Calculated properties

[r²SCAN+rVV10] In2O3 (amorphous), reaction In-O + H2 → In-H + H-O of one molecule with one In-O bond, one typical site: 2.11 Å bond, attacked In with 5 O neighbors, leaving O with 4 In neighbors, angles to the bond 99°, 117° and 126° (remark: a learned potential made the glass; other bonds change too; reducing the cations instead may be far more favourable): zero-point energy correction to the transition-state energy relative to the free gas and the empty glass = 0.10 eV, ZPE(products) − ZPE(free reactant molecule) − ZPE(empty glass) = 0.22 eV
[DFT-r2SCAN] an SnS-type monolayer of SnTe, at +2% strain along the zigzag axis with the other axis held, relaxed from a polar start (remark: not checked against measurements): unit-cell length along the armchair direction = 4.689 angstrom, length of the zigzag lattice vector = 4.595 angstrom, geometric thickness (between the outermost planes of atomic centers) = 2.97 angstrom, off-center displacement of the metal ions along the armchair axis = 0.315 angstrom, 2D in-plane polarisation = 266 pC/m, cation effective charge over the full polar displacement = 5.7 e
[RPBE] Re diffusion along the Σ5 (310)[001] symmetric tilt grain boundary in fcc Rh (remark: the same calculation in r2SCAN missed its lab check; not relaxed in its magnetic state): minimum activation energy over directions, referenced to bulk diffusion = -2.77 eV, segregation-corrected activation energy difference, Q_gb + E_seg − Q_bulk (easiest direction) = -2.94 eV
[DFT-PBEsol] SiO2 (amorphous, surface OH: 4.1 nm⁻²), band of the Si-O stretch of O bonded to Hf and Si (mixed with the Si-O stretch of OH bonded to Si; antisymmetric Hf-O stretch of O bonded to Hf and Si; the lower in wavenumber of 2 such; one mode per cell) at the reacting site after the step O-H* + O-HfBr3* → (O)2HfBr2* + HBr (earlier: HfBr4 binds at O-H and loses Br as HBr), computational cell 1.5 nm² in area (remark: not checked against measurements; one small patch, and a learned potential made the glass; the product may have lower forms): IR band intensity per simulation cell (electric field along the surface normal) = 1.6 km/mol
[DD-r²SCAN] α-alumina, yttrium–gallium complex (Y_{Al}–Ga_{Al}), ground-state structure at each charge state q (remark: not checked against measurements): relaxation volume for q = +1, E_F at the VBM = 16.9 Å^3, relaxation volume (charge state +1, electron reservoir at the CBM) = 24.9 Å^3
[TASK on r²SCAN geometries] ZnO (P63mc) with Mn on 1.39% of the Zn sites (5.9×10²⁰ cm⁻³), periodic array of neutral dopants, at the undoped r2SCAN lattice, no spin-orbit coupling (remark: not checked against measurements): majority-spin VB edge shift (doped − undoped), lowest split level = -0.042 eV, spectral weight w of the lowest-lying sublevel of the majority-spin valence-band edge = 81 %, doping-induced energy shift of the second-lowest VBM sublevel, majority spin = 0.619 eV, spectral weight of the second-lowest-energy component of the split valence band maximum in the majority-spin channel = 13 %
[ωB97M-V//ωB97X-D3(BJ)] gas-phase dissociation PtHMe(cod)⁺ → PtHMe + cod⁺, cod: 1,5-cyclooctadiene (remark: not checked against measurements): E_diss at 0 K = 3.36 eV
[DFT-r2SCAN] SiO2 on Si0.5Ge0.5(001) pseudomorphic to Si, Si dangling bond (backed by two Si and one Ge, a model of the Pb1 centre) near the interface, 1.0 Å into the Si0.5Ge0.5 from interface 1, total charge -1, reaction: Si-H → bare Si + H in a nearby bond (remark: one path at one site in one model; the bonds that change differ from those named; the same calculation in HSE06 missed its lab check): energy of the transition state relative to the neutral passivated site alone and an electron at the conduction edge of Si0.5Ge0.5 = 2.37 eV, energy of the final state relative to the neutral passivated site alone and an electron at the conduction edge of Si0.5Ge0.5 = 2.07 eV
[r²SCAN with semicore states] In-Ga-Zn oxide (amorphous, 2:1:3 metal atomic ratio), O atom (bonded to 2 Ga and 1 Zn at 1.82 to 1.95 Å), defect-free, melt-quenched sample 4 (remark: such values missed their lab check; a learned potential made the glass): electric quadrupole coupling constant C_Q of the O-17 nucleus = -5.15 MHz
[r²SCAN on HSE06 geometries] monoclinic ZrO2 in P21/c, W on Zr's site, charge +1, spin 1/2, about C1 symmetry, nucleus: O with 1 W at 2.09 Å and 3 Zr at 2.20 to 2.32 Å, 2.09 Å from the atom with the most spin: ¹⁷O quadrupolar coupling constant C_Q = -2.57 MHz, Voronoi spin population of the atom = 0.043 electrons
[DFT-HSE06] near-interface C interstitial in nitrided SiO2/4H-SiC on the polar faces, 0.4 Å into the 4H-SiC from interface 1, the Si face, (0001), of 4H-SiC against nitrided SiO2, bonded to 4 Si at charge +2, bonded to 4 Si at charge -2 (remark: one site in one model; the defect moves or rebonds away from this site; this method missed its lab check; includes rebonding): Franck–Condon level for 0 → -1 above the valence band top of 4H-SiC = 2.96 eV, reorganization energy in the final charge state, q = 0 → -1 = 0.80 eV, Franck–Condon level for -1 → 0 above the valence band top of 4H-SiC = 1.58 eV, reorganization energy in the final charge state, q = -1 → 0 = 0.58 eV, mass-weighted displacement ΔQ between charge states 0 and -1 = 1.8 amu^½ Å
[r²SCAN+rVV10] As2Se3 (amorphous), one H2O molecule, at the saddle point of the hop through one cell's limiting aperture, centered 2.18 Å from the closest atom of the undeformed glass, nearest contact H–Se 2.22 Å (remark: a learned potential made the glass; a lower path may be missing): overall charge on the molecule by Bader partitioning = -0.02 e, longest molecular bond length = 0.984 angstrom, max. atomic displ. (host atoms) = 0.66 angstrom, host strain energy = 0.46 eV
[DFT-PBEsol] cubic copper (Cu) in Fm-3m, B adatom on the (100) surface, bulk-terminated stepped (9 -1 1) surface, step edge along [011], terrace width 11.4 Å, one B per 7.6 Å of step length, step site coordinated to 2 Cu at the foot of the step, 2 Cu on the terrace and 1 Cu at the step edge (remark: converged only to about 0.04 eV): WF shift vs. the pristine surface = 0.05 eV
[LAK ΔSCF on r²SCAN geometries] non-crystalline InGaZnO4 formed by cooling at 3 kelvin per picosecond, O atom (neighbours Ga at 1.86 Å (which has 4 O), Ga at 1.89 Å (4 O), In at 2.17 Å (4 O); 2.4 Å from the defect) at an O vacancy (charge 0; the missing O was bonded to 2 In and 1 Ga; nearest metals In at 1.4 Å, In at 2.3 Å, Ga at 2.4 Å, In at 3.1 Å and Zn at 3.2 Å) (remark: not checked against measurements; a learned potential made the glass): O 1s core-level binding energy shift relative to the O average in the defect-free film = 0.34 eV
[DFT-r2SCAN] In-Ga-Zn oxide (amorphous, 3:2:1 metal atomic ratio), O atom (neighbours Ga at 1.87 Å (which has 4 O), Zn at 1.95 Å (4 O), In at 2.07 Å (4 O); 3.2 Å from the defect) at an O vacancy (charge +2; the missing O was bonded to 1 In and 2 Ga; nearest metals In at 1.9 Å, Ga at 2.2 Å, Ga at 2.7 Å, Ga at 3.4 Å and Ga at 3.5 Å) (remark: such values missed their lab check; a learned potential made the glass; includes a lasting rearrangement of the glass; the sign means little, as η is near 1): electric quadrupole coupling constant C_Q of the O-17 nucleus = 4.19 MHz, asymmetry η_Q of the quadrupole coupling tensor = 0.97
[r²SCAN+rVV10] amorphous Si2N2O with NH2, OH and NH surface densities of 1.7, 3.4 and 3.4 nm⁻², respectively, etch step (*NH)2(*O)Si(OH) + HF(g) + NH3(g) → (*NH)2(*O)SiF + H2O(g) + NH3(g) (HF replacing OH, with NH3 as the proton's relay), 1.18 nm² slab cell, reaction at the Si with starting bonds of 1.62 and 1.66 Å to O and 1.70 and 1.73 Å to N, of which the 1.62 Å one is cleaved (remark: not checked against measurements; a proton is already shared or passed in the adsorbed state; one patch of a glass that a learned potential made; one site of one small amorphous model; the surface is metastable, as it has a lower form): pre-reaction coadsorption energy of the two molecules (negative values indicate binding) = -1.86 eV
[r²SCAN on r²SCAN+rVV10 geometries] monoclinic HfO2(-111) hydroxylated to 2.3 bridged and 2.3 terminal OH groups/nm², V atom (in C6H14O3V; bonded to 3 O, and to 2 O of the surface) of the adsorbed product of the step O-H* + VO(OiPr)3 → O-VO(OiPr)2* + iPrOH, θ = 0.76 nm⁻² (remark: the product may have lower forms; less sure, as electrons probably drifted into a level that the hole pulls down): Bader charge on V in the core-hole state, including the charge of the hole = 1.90 e, Bader electrons gained by the adsorbate upon core-hole creation (overestimates the charge transfer) = 0.55
[LC-ωPBE-D3(BJ)/SMD//B3LYP-D4 with no outer waters] aqueous ligand substitution [MoO2(C6H4O2)(OH)(H2O)]⁻ + C6H6O2 → [MoO2(C6H4O2)(C6H5O2)(H2O)]⁻ + H2O, ligand, in any protonation state: catecholate (remark: not checked against measurements, and ωB97M-V/SMD's mean absolute error on binding constants is 9.3 log units): log10(K_eq) at T = 25 °C = 0.4
[rev-vdW-DF2] atomic H adsorbed on Al-terminated Al3Ta(110) precovered with 21.5 H per nm², 1.4 nm² cell (remark: this method missed its lab check on clean surfaces; the layer rearranges into a higher form than its reference, and a lower one may exist; the layer is metastable): formation energy referenced to gas-phase H2 = 0.29 eV, change in E_ads with respect to the pristine surface (positive = less strongly bound) = 0.22 eV
[DFT-r2SCAN] amorphous In-Ga-O with In:Ga = 1:2, O atom (bonded to 2 In and 1 Ga; 2.37 Å from the defect) at an O vacancy holding two H (charge +2; as one H on metal and a hydroxyl; the missing O was bonded to 2 In and 1 Ga; nearest metals Ga at 1.9 Å, In at 2.3 Å, In at 2.4 Å, In at 3.4 Å and Ga at 3.5 Å) (remark: not checked against measurements; a learned potential made the glass; includes a lasting rearrangement of the glass; without the cell's charged background, about 0.2 eV higher per unit of positive charge; with the core hole its sign may differ): initial-state O 1s binding energy relative to the average for oxygen in the defect-free film = -0.02 eV, O 1s BE shift (initial state only, same atom, defective minus pristine) = 0.12 eV
[PBEsol on r²SCAN geometries] orthorhombic dimolybdenum carbide (Mo2C) in Pbcn, La dissolved, chemical potentials bounded by the elemental phases or spontaneous vacancy formation, competing compounds not considered (remark: the same calculation in r2SCAN missed its lab check): activation energy for Mo-vacancy-mediated diffusion at equilibrium under Mo-rich conditions, referenced to the most stable site = 4.89 eV, equilibrium E_a for Mo-vacancy-assisted diffusion from the ground-state site, C-rich = 4.59 eV
[DFT-r2SCAN] orthorhombic dinickel silicide (Ni2Si) in Pnma, Ru dissolved, chemical potentials bounded by the elemental phases or spontaneous vacancy formation, competing compounds not considered (remark: not checked against measurements): activation energy for interstitial diffusion at equilibrium under Ni-rich conditions, referenced to the most stable site = 4.99 eV, activation energy for interstitial diffusion at equilibrium under Si-rich conditions, referenced to the most stable site = 5.78 eV
[DFT-r2SCAN] cubic boron arsenide, silicon–silicon complex (Si_{B}–Si_{As}), defect charge of 0 (remark: such values missed their lab check, which had only other elements; one k-point can split like atoms by about 0.3 eV): B 1s core-electron binding energy shift ΔCEBE referenced to defect-free bulk (initial-state model, mean of 3 atoms at a distance of 2.5 Å from the defect centre) = -0.70 eV
[DFT-r2SCAN] cubic scandium oxide in Ia-3, nitrogen–fluorine complex (N_{O}–F_{O}), ground-state structure at each charge state q (remark: not checked against measurements): relaxation volume for q = +1, E_F at the VBM = 3.5 Å^3, relaxation volume (charge state +1, electron reservoir at the CBM) = 4.9 Å^3